Calculated properties

| Crystal | Space group | System | Method | Calculated band-gap energy [eV] |
|---|---|---|---|---|
| Mo2Nb2Zr(001) slab | Cmcm | 9.3 Å film | r2SCAN+rVV10 | 0.00 |